First-principles data

r2SCAN meta-GGA predicts that Ti4RuS8 [C2/m] has an unscreened Drude plasma energy of 2.21 eV, a smallest eigenvalue of the unscreened plasma frequency tensor of 1.49 eV, a lowest plasmon energy ħω_pl of 21.42 eV, a solar-weighted absorptance of an optically thick sample of 60 %, a T_vis of a 10 nm film of 38 % and a spectral width of the hyperbolic regime of 0.00 eV.
r2SCAN meta-GGA predicts that La3Mg3Pt2In [P-62m, #189] has a formation enthalpy of -0.77 eV per atom.
r2SCAN meta-GGA gives Zr3NiIr2ZnAl2 [Amm2, #38] a V/N of 16.7 Å³/atom.
r2SCAN+rVV10 gives Sr2MgBiP [Cmc2_1, #36] a splitting of the top two valence bands of 0.05 eV.
r2SCAN+rVV10 gives K4CuAgSb2 [C2/m] a shear elastic modulus of 9.8 GPa, a tensile modulus of 25.5 GPa, a negative ratio of transverse to axial strain of 0.30, a mass density of 3.65 g/cm³, a bulk modulus of elasticity of 20.8 GPa and an elastic anisotropy (universal index) of 2.6.
r2SCAN meta-GGA gives CrFeAl4 [P4/mmm, #123] a maximum spin moment within an atomic sphere of 2.07 Bohr magnetons.
r2SCAN meta-GGA gives La2Pt4Ga3Bi [P-4m2, #115] a V/N of 20.9 Å³/atom.
r2SCAN+rVV10 predicts that Tl2RaS2 [R-3m, #166] has an energy above the convex hull of 12 meV/atom, a cohesive energy of the solid of 3.66 eV per atom, a mass density of 7.26 g/cm³ and a formation energy E_f calculated with spin–orbit coupling (SOC) of -1.110 eV per atom.
r2SCAN meta-GGA gives VFeNiIr [Pmmm, #47] a slope of ln(magnetic moment) vs. ln(volume) of 1.74 and a bulk modulus of elasticity of 219 GPa.
r2SCAN meta-GGA predicts that Sc3RuRh2 [P4/mmm] has a 450 nm reflectance of 36 %, a 550 nm reflectance of 39 %, a 633 nm reflectance of 54 % and a 650 nm reflectance of 56 %.
r2SCAN meta-GGA gives Mg14HfCu [Amm2] a density of states at the Fermi level of 0.39 per eV per atom.
r2SCAN meta-GGA gives caesium octahydrotriborate (CsB3H8) [Cmcm, #63] an average QTAIM atomic volume of Cs of 37.2 Å³, an average QTAIM atomic volume of B of 4.6 Å³ and an average QTAIM atomic volume of H of 10.9 Å³.